{"formula": "ZnHfS₂O", "sg": "#9", "xc": "hybrid DFT (HSE06)", "bulk modulus [GPa]": 115}
{"formula": "NiPt", "sg": "R-3m", "case": "+2.25% biaxial strain in the (10-10) plane", "xc": "CHGNet 0.3.0 (machine-learned potential)", "volume [Å³ per atom]": 13.7}
{"formula": "LuMoO₄Br", "sg": "#2", "case": "under uniaxial strain of +1.6% in the [001] direction, other dimensions fixed", "xc": "hybrid DFT (HSE06)", "remark": "without LO-TO splitting", "top optical phonon [cm⁻¹]": 984}
{"formula": "Ca3InO", "sg": "Pm-3m", "xc": "hybrid DFT (HSE06)", "density of states within about 0.4 eV of the Fermi level [states/eV per atom]": 0.448}